Computed values

Formula	Space group	Method	Remark	Energy per atom referenced to the P-1 structure [meV atom⁻¹]
cubic CsHg	Pm-3m, cubic	DFT-LDA	doubtful: it includes the strain energy of another functional's geometry	70.66